1. rock salt SrTe (#225), (110) face, 14.0 Å film: HSE06@PBE ionization energy 4.6 eV
2. GeO8Si2W (#121): rev-vdW-DF2 (remark: doubtful: the cell and its end members may not have kept one structure) ΔE_mix vs. P-4m2 SiGeO4 and P-4m2 SiWO4 31.63 meV atom⁻¹
3. LiMnO4V (#63), N_O defect (4-fold site), 6.25% N: PBEsol (remark: not the ground state) computed ε(lowest unoccupied) − ε(highest occupied) 0.045 eV
4. AlGaN2 (#160), (11-20) face, 7.9 Å film: HSE06@PBE electron affinity 3.4 eV
5. MnP-type PdSi (#62), (100) face, 5.5 Å film: rev-vdW-DF2 (remark: doubtful: it includes the strain energy of another functional's geometry) surface energy γ 1.7 J m-2
6. AsNbSi (#129), (100) face, 10.4 Å film: PBEsol ⟨dNN⟩ 2.564 Å, z_max − z_min of the slab's atomic positions 8.692 Å, shortest interatomic distance d_min 2.431 Å
7. CdZn (P-6m2), (11-20) surface, 10.2 Å film: PW91 D(E) averaged from about 0.2 eV below to about 0.2 eV above EF 0.325 states/eV per atom
8. Pd6SiGe2 (P-6): PBEsol D(E) averaged from about 0.4 eV below to about 0.4 eV above EF 0.218 states/eV per atom, ΔE_mix vs. P31m Pd2Ge and P31m Pd2Si 6.771 meV atom⁻¹
9. pyrochlore In2Mn2O7: PBE max. atomic spin moment ms 2.493 μ_B
10. 1T-VTe2 (P-3m1), sheet, 3 layers: optB86b-vdW D(E) averaged from about 0.2 eV below to about 0.2 eV above EF 0.741 states/eV per atom, spin polarization P close to the Fermi level -5.79 %, max. atomic spin moment ms 0.544 μ_B
11. Ge6Hf2Ni7Zr2 (#69): r2SCAN (remark: doubtful: it includes the strain energy of another functional's geometry) ΔE_mix vs. Im-3m Hf4Ni7Ge6 and Im-3m Zr4Ni7Ge6 -1.438 meV atom⁻¹
12. AgI4In (#10): PBE+D3(BJ) mean atomic volume 35 Å3/atom
13. Mg3La (Fm-3m), (110) surface, 10.5 Å film: PBE+D3 computed VBM–CBM gap 0.0 eV [expt.: bulk Mg3La (Fm-3m): band gap = 0 eV (a metal, no gap)]
14. GeN4Si2 (#74), Si_N^0 defect (next to 1 Ge and 3 Si), 28-atom cell: PBEsol computed ε(lowest unoccupied) − ε(highest occupied) 0.000 eV
15. rock-salt HfN (Fm-3m), (001) surface, 15.9 Å film: AM05 work function 2.0 eV [expt.: HfN (Fm-3m): work function = 3.7 eV]
16. AsLaPPd2 (#107): r2SCAN mass density 8.153 g/cm^3, ⟨dNN⟩ 2.579 Å, average distance between As and its 5 nearest neighbours 2.591 Å, average distance between P and its 5 nearest neighbours 2.428 Å